Formula, Symmetry, Theory, Electron effective mass [electron masses]
Ba4N2HCl, R-3m, PBEsol, 0.72
Be8SeO7, P3m1, HSE06, 0.58